Calculated properties

## Ti2GeC (R3m, rhombohedral)
GGA-PBEsol results
formation energy: -0.88 eV per atom

## Ag6As2O6SeS (R3)
HSE results
calculated smallest direct gap: 1.631 eV